DFT results

Calculations on the initial uptake of bis(ethylcyclopentadienyl)ruthenium after the inhibitor butanal (100 Pa; a full layer wherever it stays) on clean ruthenium (0001) versus OH-terminated amorphous TiO2 (4.1 OH/nm²) (precursor at 10 Pa) with transition-state theory on optB88-vdW//r2SCAN+rVV10 (no better than guessing on published processes) (remark: r2SCAN+rVV10 missed its lab check on sticking probabilities; first steps on ideal surfaces, not a film's selectivity; one patch of a glass that a learned potential made; the limits are for a further step that takes 1 s or no time; this approach missed its lab check on selectivity; uptake on Ru(0001) is rough; uptake on TiO2 is rough) yield a lower limit of log10 of the uptake-rate ratio Ru(0001)/TiO2 at 150 °C of -11.0 and an upper limit of log10 of the uptake rate on Ru(0001) over that on TiO2 at 150 °C of 0.5.